DFT results

| Compound | Space group | System | Method | Surface energy [J/m²] |
|---|---|---|---|---|
| ordered In0.5Al0.5S (100) surface | I4/mcm | 7.8 Å thick layer | LDA | 0.30 |